{"compound": "Ag₂BeGeSe₄", "space_group": "I-4, tetragonal", "method": "r2SCAN", "mean atomic volume [Å^3/atom]": 23.0}
{"compound": "CdSiAsP", "space_group": "I2₁2₁2₁, orthorhombic", "system": "self-trapped electron polaron", "method": "r2SCAN", "remark": "no self-trapped carrier was found", "E_trap [eV]": 0.00}
{"compound": "Lu₃AlO₆ (11-20) surface", "space_group": "R-3, rhombohedral", "system": "terminated by half a layer of O over Lu, from the bulk band edges", "method": "r2SCAN", "valence band maximum below the vacuum level [eV]": 5.55}
{"compound": "NaVS₂ (01-15) surface", "space_group": "R3m, rhombohedral", "system": "terminated by Na over VS₂ and Na", "method": "r2SCAN", "work function [eV]": 3.90}
{"compound": "TaI2Cl3", "space_group": "P-1", "system": "O on Cl's site, site 2i at 0.1 0.78 0.61", "method": "r2SCAN+rVV10 with HSE06 band edges", "unpaired-electron count n_unp at a net charge of +1": 0.00, "unpaired-electron count n_unp at a net charge of 0": 1, "unpaired-electron count n_unp at a net charge of -1": 0.00}
{"compound": "YF3", "space_group": "Pnma", "system": "Cr migration by the interstitial mechanism, orthorhombic, charge 0, unpaired electrons: 4", "method": "r2SCAN", "migration energy barrier along the [0 1 0] direction [eV]": 0.32, "activation barrier for 3D migration (upper bound) [eV]": 0.89}
{"compound": "Tb₅O₄(SeO₃)₂Cl₃", "space_group": "C2/m, monoclinic", "system": "Cl vacancy (V_Cl) diffusion, ion charge: -1, path: the easiest", "method": "HSE06 on a learned potential's paths", "migration energy barrier [eV]": 0.74}
{"compound": "MnIr₂Te₆ (100) surface", "space_group": "C2/m, monoclinic", "system": "terminated by Te over Ir", "method": "r2SCAN", "γ_surf [J/m^2]": 0.66}
{"compound": "Ag3InGa2Se6", "space_group": "I-4", "system": "(105) surface, ending in Ag over Se, from the bulk band edges", "method": "HSE06", "EA [eV]": 4.69}
{"compound": "diamond-cubic germanium", "space_group": "Fd-3m, cubic", "system": "Si_Ge–N_Ge", "method": "r2SCAN", "ΔE relative to the closest pair (lowest found, q = +1, d = 4.01 Å) [eV]": 0.16, "ΔE relative to the closest pair (lowest found, q = +1, d = 4.71 Å) [eV]": 0.11, "ΔE relative to the closest pair (lowest found, q = +1, d = 5.68 Å) [eV]": 0.12}
{"compound": "wurtzite AlN", "space_group": "P63mc", "system": "Ca on Al's site next to a vacancy of Al", "method": "HSE06", "remark": "the host may rearrange around Ca_Al–v_Al(-1); Ca_Al–v_Al can rearrange into a lower defect; v_Al can rearrange into a lower defect", "pairing energy ((Ca_Al-V_Al)⁻¹ formed from Ca_Al⁻¹ + V_Al⁰, isolated defects minus complex) [eV]": 0.42}
{"compound": "NiCoMnTe3", "space_group": "P21/m", "method": "r2SCAN+rVV10", "magnetization M [Bohr magnetons per atom]": 0.00}